Simulation summary

Crystal, Case, Theory, Remark, Shortest Cl–Hf bond length to the surface [Å], max. Cl-Hf bond length (adsorbate-substrate) [Å], Vertical position with respect to the top non-H surface atom prior to adsorption [Å]
clean (001) face of HfO2 in the monoclinic phase, "Cl atom (bonded to 2 Hf of the surface) of reacted TiCl4 (split into Cl3Ti (on Hf and O) and Cl (on Hf)), coverage 0.95 per nm²", r2SCAN+rVV10, "the surface is metastable, as it has a lower form; other products may be lower", 2.53, 2.66, 1.0